Calculated properties

1. intermetallic W3Mo (space group R-3m, rhombohedral): r²SCAN bulk modulus B 309 GPa
2. cesium superoxide (space group C2/m, monoclinic): HSE calculated band gap 2.1 eV
3. intermetallic NiCuZnGa (space group F-43m, cubic): r²SCAN stiffness coefficient c11 170 GPa, stiffness coefficient c12 147 GPa, stiffness coefficient c44 100 GPa
4. Sr2LaTe3 (strontium lanthanum telluride) (space group P-3m1, trigonal): r2SCAN+rVV10 (remark: metallic, and in good metals electrons carry most of the heat) B/G 1.72, speed of longitudinal sound waves 3.78 km s⁻¹, transverse elastic wave velocity vt 2.16 km s⁻¹, mean sound velocity vm 2.40 km s⁻¹, Debye characteristic temperature 217 K, glass limit of κ_lat 0.42 W/mK
5. BaSc2F8 (barium scandium fluoride) (space group C2/m, monoclinic): r²SCAN electron effective mass mn* (density of states) 11 m0, effective density of states at the conduction band edge at 300 K 9.7e+20 cm⁻³, splitting between the lowest and second-lowest conduction bands 0.02 eV, hole eff. mass 16 m0, effective hole mass for density of states calculations 17 m0, Nv at 300 K 1.8e+21 cm⁻³
6. CaPd4Sb2 (calcium palladium antimonide) (space group P4_2/mnm, tetragonal): r²SCAN stiffness coefficient c11 125 GPa, stiffness coefficient c12 96.2 GPa, stiffness coefficient c13 99.8 GPa, stiffness coefficient c33 176 GPa, stiffness coefficient c44 42.9 GPa, stiffness coefficient c66 41.0 GPa
7. Y6As2P3S (space group C2/m, monoclinic): r²SCAN bulk modulus B 89 GPa
8. Sc2Ni3Ge (space group P63/mmc): r²SCAN electronic density of states at the Fermi level N(EF) 0.46 per eV per atom
9. KBaAmO4 (potassium barium americium oxide) (space group I4mm, tetragonal): r²SCAN average volume per atom 18 Å3/atom
10. LiCd4F10 (lithium cadmium fluoride) (space group C2/m, monoclinic): r²SCAN spin splitting between the valence band edges 0.02 eV, opposite-spin conduction band edge above the CBM 2.37 eV
11. SrPtCl6 (strontium platinum chloride) (space group R-3m, rhombohedral): HSE calculated band gap 2.8 eV
12. YSc2Pd4In (space group R-3m): r²SCAN bulk modulus B 115 GPa
13. Sr2ScWO6 (strontium scandium tungsten oxide) (space group R-3, rhombohedral): r2SCAN+U conduction-band effective mass parallel to the ab plane 0.97 m0, me* along c 0.80 m0
14. intermetallic SrZn2InSn (space group I4mm, tetragonal): r²SCAN dNN(Zn–In) 2.71 Å, dNN(Zn–Sn) 2.75 Å, dNN(Sr–Sn) 3.51 Å
15. intermetallic Th2Au3Zn (space group Imm2, orthorhombic): r²SCAN ε2 at 0.5 eV excluding the intraband (Drude) term 78, ε2 at 0.75 eV excluding the intraband (Drude) term 49, ε2 at 1 eV excluding the intraband (Drude) term 37, ε2 at 1.25 eV excluding the intraband (Drude) term 31, ε2 at 1.5 eV excluding the intraband (Drude) term 27, ε2 at 2 eV excluding the intraband (Drude) term 21
16. PuTiO3Cl (space group C2/m): r2SCAN+U distance to the convex hull 0.0 meV atom⁻¹, crystallographic density Dx 6.53 g/cm^3